Calculated properties

Compound, Space group, System, Functional, Remark, Result
CsCl-type tin antimonide, "Pm-3m, no. 221", -, vdW-DF-cx, -, "near-Fermi-level density of states (DOS, window half-width ≈ 0.2 eV) 0.595 states/eV per atom; relative energy vs. the P6/mmm polymorph 25.96 meV per atom"
RuMoWTa, "F-43m, no. 216", "(001) biaxial strain, ε = +3%", DFT (PBEsol), -, "near-Fermi-level density of states (DOS, window half-width ≈ 0.2 eV) 0.842 states/eV per atom; average band velocity magnitude at E_F 3.555 10⁵ m/s; energy relative to the unstrained structure 40.36 meV per atom; mean biaxial stress (tension positive) 13.45 GPa"
Ti4CN, "I-4m2, no. 119", "(001) biaxial strain, ε = -1%", optB88-vdW, -, "near-Fermi-level density of states (DOS, window half-width ≈ 0.2 eV) 0.520 states/eV per atom"
merenskyite (palladium ditelluride), -, -, DFT (PBE), -, "near-Fermi-level density of states (DOS, window half-width ≈ 0.2 eV) 0.501 states/eV per atom"
Cs2CuF6, Fm-3m, -, DFT (PBEsol), -, "near-Fermi-level density of states (DOS, window half-width ≈ 0.2 eV) 0.595 states/eV per atom; electron spin polarization in an energy window around E_F 99.94 %; highest spin magnetic moment among all atomic sites 0.464 Bohr magnetons"
NiFe3O4, "Pmmm, no. 47", "(001) biaxial strain, ε = +2%", DFT (PBEsol), doubtful, "near-Fermi-level density of states (DOS, window half-width ≈ 0.2 eV) 0.989 states/eV per atom; electron spin polarization in an energy window around E_F -44.74 %; energy relative to the unstrained structure 21.62 meV per atom"
AlNiAgPt, "Pmmm, no. 47", -, SCAN, -, "near-Fermi-level density of states (DOS, window half-width ≈ 0.2 eV) 0.281 states/eV per atom; average band velocity magnitude at E_F 4.115 10⁵ m/s"
LiLaSb2, P4/nmm, -2.25% biaxial strain in the (001) plane, WC, doubtful, "near-Fermi-level density of states (DOS, window half-width ≈ 0.2 eV) 0.147 states/eV per atom"
Fe2S3 (ferric sulfide), "R-3c, no. 167", under uniaxial strain of -1.5% in the [0001] direction, DFT (PBEsol), doubtful, "near-Fermi-level density of states (DOS, window half-width ≈ 0.2 eV) 0.320 states/eV per atom"
Zr2ScZn, "Pmm2, no. 25", at 6 GPa, DFT (PBEsol), -, "near-Fermi-level density of states (DOS, window half-width ≈ 0.2 eV) 0.990 states/eV per atom"
WZrC2, "P-6m2, no. 187", "+2% biaxial strain parallel to (0001), zero out-of-plane strain", DFT (PBE), -, "near-Fermi-level density of states (DOS, window half-width ≈ 0.2 eV) 0.667 states/eV per atom; average band velocity magnitude at E_F 2.894 10⁵ m/s; energy relative to the unstrained structure 17.91 meV per atom; mean biaxial stress (tension positive) 11.64 GPa"
Cu7GeSi, "P3m1, no. 156", using the Co7GeSi cell parameters, DFT (PBE), -, "near-Fermi-level density of states (DOS, window half-width ≈ 0.2 eV) 0.232 states/eV per atom"
rock salt hafnium nitride, -, "-2.4% biaxial strain parallel to (001), zero out-of-plane strain", DFT (r2SCAN), -, "near-Fermi-level density of states (DOS, window half-width ≈ 0.2 eV) 0.282 states/eV per atom; average band velocity magnitude at E_F 11.46 10⁵ m/s; energy relative to the unstrained structure 33.04 meV per atom; mean biaxial stress (tension positive) -20.44 GPa"
CsCl-type ZrCu, -, "(111) biaxial strain, ε = +2%", DFT (PBEsol), "doubtful: the average over energy may be far from the value at the Fermi level itself, and can even change the other way", "near-Fermi-level density of states (DOS, window half-width ≈ 0.2 eV) 1.399 states/eV per atom"
Pd3NiGe4, "Pm, no. 6", "+2.4% biaxial strain parallel to (001), zero out-of-plane strain", DFT (PBEsol), -, "near-Fermi-level density of states (DOS, window half-width ≈ 0.2 eV) 0.295 states/eV per atom; energy relative to the unstrained structure 16.34 meV per atom; mean biaxial stress (tension positive) 6.876 GPa"
Cd4ZnO5, I4/mmm, -, PBE+D2, doubtful, "near-Fermi-level density of states (DOS, window half-width ≈ 0.2 eV) 0.051 states/eV per atom"
C15 Fe2Sc, -, -, DFT (PBE), -, "near-Fermi-level density of states (DOS, window half-width ≈ 0.2 eV) 0.722 states/eV per atom; electron spin polarization in an energy window around E_F 21.62 %; highest spin magnetic moment among all atomic sites 1.628 Bohr magnetons"
CaRuO2Se, P4/mmm, at 15 GPa, PW91, -, "near-Fermi-level density of states (DOS, window half-width ≈ 0.2 eV) 0.501 states/eV per atom"
CoBC, "P-6m2, no. 187", -, SCAN, -, "near-Fermi-level density of states (DOS, window half-width ≈ 0.2 eV) 0.325 states/eV per atom; average band velocity magnitude at E_F 3.442 10⁵ m/s; electron spin polarization in an energy window around E_F -74.60 %; highest spin magnetic moment among all atomic sites 1.768 Bohr magnetons"
SnNbSr2O6, "I4/m, no. 87", -, r2SCAN+rVV10, -, "near-Fermi-level density of states (DOS, window half-width ≈ 0.2 eV) 0.211 states/eV per atom"
ordered Sn0.5Ge0.3Si0.2, "Cm, no. 8", -, DFT (PBE), doubtful, "near-Fermi-level density of states (DOS, window half-width ≈ 0.2 eV) 0.063 states/eV per atom"
PtTe2 (platinum ditelluride), "P-3m1, no. 164", under uniaxial strain of +3% in the [0001] direction, DFT (LDA), -, "near-Fermi-level density of states (DOS, window half-width ≈ 0.2 eV) 0.429 states/eV per atom; average band velocity magnitude at E_F 5.393 10⁵ m/s"
CoRhLu2C2, "Pmmm, no. 47", "(100) biaxial strain, ε = -1.5%", DFT (PBEsol), -, "near-Fermi-level density of states (DOS, window half-width ≈ 0.2 eV) 0.502 states/eV per atom; energy relative to the unstrained structure 8.437 meV per atom; mean biaxial stress (tension positive) -6.442 GPa"
MgOsYLu, "F-43m, no. 216", under uniaxial strain of +1.6% in the [110] direction, WC, -, "near-Fermi-level density of states (DOS, window half-width ≈ 0.2 eV) 0.593 states/eV per atom; average band velocity magnitude at E_F 4.612 10⁵ m/s"